When the (001) facet of yttrium niobate (YNbO₄) (#13) (10.5 Å film) is calculated with DFT (LDA) (remark: doubtful: it includes the strain energy of another functional's geometry), the surface energy is 1.38 J/m². When a neutral Al vacancy (next to 1 As and 3 Sb) in Al₄AsPSb₂ (#160) (32-atom cell, from the pure elements) is calculated with MACE-MPA-0 (machine-learned potential), the defect formation energy is 1.74 eV. When AlGeHSr (112̄0) (#156) (6.4 Å film) is calculated with optB88-vdW (remark: doubtful: it includes the strain energy of another functional's geometry), the surface energy is 1.00 J/m². When substitutional O on the N site (site 2 of 4) in MoN₂Ta (#156) (1 in 16) is calculated with DFT-PBEsol, the density of states within about 0.4 eV of the Fermi level is 0.335 states/eV per atom.